V4Si2CN [P-3m1]; MS1; calculated band gap: 0.00 eV